Simulation summary

hexagonal CoTe (P6₃/mmc, No. 194) was studied in LDA, where its electronic DOS in a window of about ±0.2 eV centered on the Fermi energy equals 0.832 states/eV per atom.
Within GGA-PBE, Ru2GeSi (P4/mmm) (at 8 GPa) (remark: doubtful) is found to have an electronic DOS in a window of about ±0.2 eV centered on the Fermi energy of 0.144 states/eV per atom.